Calculations on CdGeN2 [Pna21] with HSE yield an electron Fermi-surface complexity factor calculated with the HSE06 hybrid functional of 1, a HSE06 electron effective mass along the lightest direction of 0.18 m_e, a HSE06 conduction-band effective mass in the heavy-mass direction of 0.20 m_e, an assured HSE06 conduction-band complexity factor of 1, an assured conduction-band density of states effective mass at the HSE06 level of 0.18 m_e and a minimum direct CB1–CB2 splitting near the CBM (HSE06, up to 5 eV) of 3.01 eV.